| Crystal | Space group | System | Theory | Net magnetic moment [μB/atom] |
|---|---|---|---|---|
| FePdPt2Ni4 intermetallic | P-4m2, #115 | at 6 GPa | mBEEF | 0.92 |
| strontium chromium fluoride SrCrF6 | Fm-3m, #225 | - | SCAN | 0.25 |
| CoCrS2Br2 | - | freestanding sheet, uniaxial strain ε_xx = -1%, x ∥ shortest lattice vector | PBEsol | 0.50 |
| ordered CrTeBr0.5I0.5 | Pmm2, #25 | ferromagnetic order | r²SCAN+rVV10 | 1.02 |